Computed values

r2SCAN+SOC gives the (110) facet of TiTa₄W₅ (P4/mmm) (9.0 Å thick film) a WF of 4.9 eV.